- F at the [1$\bar{2}$10](10$\bar{1}$3) STGB in hcp Ru (tilt axis [1$\bar{2}$10], boundary plane (10$\bar{1}$3)), A = 0.67 nm² per solute: DFT-r2SCAN (remark: not checked against measurements; the host has moments that may be an artifact) free-surface segregation energy from a substitutional site in bulk Ru (negative if bound) (solute left where the cleavage finds it) -4.50 eV
- amorphous mixed oxide of indium, gallium and zinc in the atomic proportions 1:4:1, O atom (bonded to 1 In and 2 Ga; 2.87 Å from the defect) at an O vacancy holding one H (charge +1; as H on metal; the missing O was bonded to 1 In, 2 Ga and 1 Zn; nearest metals Ga at 1.8 Å, Zn at 2.1 Å, Ga at 2.3 Å, In at 2.4 Å and Ga at 3.5 Å): LAK on r2SCAN geometries (remark: such values missed their lab check; a learned potential made the glass) quadrupole coupling C_Q of ¹⁷O 5.38 MHz
- amorphous As2Se3, one He atom, at one cell's bottleneck, centred 2.08 Å from the nearest atom of the undisturbed glass, closest contact He to Se 2.61 Å: r2SCAN+rVV10 (remark: a learned potential made the glass; a lower path may be missing) length of the hop over the barrier 4.4 Å, largest net move of an atom of the glass in the hop over the barrier 0.4 Å, barrier of that single hop from its shallower side (at coarser settings) 0.22 eV, barrier of that single hop from its deeper side (at coarser settings) 0.27 eV
- amorphous mixed oxide of indium, gallium and zinc in the atomic proportions 1:3:2, O atom (bonded to 1 In and 2 Ga; 2.81 Å from the defect) at interstitial H (charge +1; as a hydroxyl; nearest metals Ga at 2.4 Å, In at 2.5 Å, In at 2.5 Å, Zn at 2.7 Å and Ga at 2.9 Å): HSE06 on r2SCAN geometries (remark: such values missed their lab check; a learned potential made the glass) quadrupole coupling C_Q of ¹⁷O 3.56 MHz
- Ta$_{2}$C [No. 164], Be diffusion by exchange with a vacancy, on the Ta sublattice, in a pair with one Ta vacancy: optB86b-vdW on r2SCAN geometries (remark: not checked against measurements; activation energies built on it missed their lab check) migration barrier (within the (001) plane) 3.21 eV, upper bound on the migration barrier (in all three dimensions) 4.95 eV, top of the highest hop in which the guest moves (above the lowest guest-vacancy pair) 1.37 eV
- hexagonal La$_{2}$O$_{3}$, point defect Ni$_{\mathrm{La}}$, μ$_{tot}$(q = -2) = 1 μB, μ$_{tot}$(q = -3) = 0 μB: DFT-r2SCAN (remark: it has rearranged away from the named sites; the host also self-traps holes; such energies were too low in their lab check) vertical emission energy if radiative (hole capture at charge -3) 2.20 eV
- baddeleyite-type HfO$_{2}$, Si$_{\mathrm{Hf}}$-V$_{\mathrm{O}}$, at the O site with 3 Hf neighbors (average distance 2.08 Å), spin moment 1 μB in the +1 charge state and 0 μB in the 0 charge state, with the 0 charge state in a metastable structure: DFT-r2SCAN (remark: one charge is never the lowest (negative U); such values missed their lab check) relaxation energy (charge +1, from the geometry of charge 0) 1.72 eV, Huang Rhys factor (charge +1, from the geometry of charge 0) 49, effective phonon energy (charge +1, along the +1/0 configuration coordinate) 31 meV, relaxation energy (charge 0, from the geometry of charge +1) 1.05 eV, Huang Rhys factor (charge 0, from the geometry of charge +1) 30, effective phonon energy (charge 0, along the +1/0 configuration coordinate) 29 meV
- polar α-In$_{2}$Se$_{3}$-type monolayer In$_{2}$Te$_{3}$ covered with a monolayer of SnSe$_{2}$, (2×2)/(√3×√3)R30° supercell, polar layer strained to match, polarization pointing away from SnSe$_{2}$ on its octahedral side: r2SCAN+rVV10 (remark: not checked against measurements) interlayer binding energy 12.30 meV/Å², interlayer spacing between the facing atomic planes 3.550 Å, electrostatic potential step (vacuum above minus below) -1.009 V, electron transfer from the polar layer to SnSe2 1.63 ×10¹² cm⁻²